{"compound": "Zr12Sn2TcSiO32", "space_group": "Fmm2", "method": "r2SCAN meta-GGA", "shear elastic modulus [GPa]": 50, "Young's modulus of elasticity [GPa]": 138}
{"compound": "trigonal Cr₂ZrTe₄", "space_group": "P31m, #157", "method": "r2SCAN+rVV10", "shear elastic modulus [GPa]": 33, "Young's modulus of elasticity [GPa]": 81}